{"formula": "InGaZnO4 (amorphous)", "case": "In atom (neighbours O at 2.07, 2.16, 2.21 and 2.21 Å; nearest metal In at 3.08 Å; 1.99 Å from the defect) with the most spin in its sphere at an O vacancy (charge +1; the missing O was bonded to 3 In and 1 Ga; nearest metals In at 2.0 Å, In at 2.1 Å, In at 2.4 Å, Ga at 2.4 Å and Ga at 2.9 Å)", "xc": "HSE06 on r2SCAN geometries", "remark": "a learned potential made the glass; this form is never the stable one in HSE06", "net s spin on the atom (in its PAW sphere) [electrons]": 0.163, "net p spin on the atom (in its PAW sphere) [electrons]": 0.093, "net d spin on the atom (in its PAW sphere) [electrons]": 0.007}